[PBEsol] Zr2VN2 in C2/m, (110) surface, 4.1 Å film: electron work function = 3.0 eV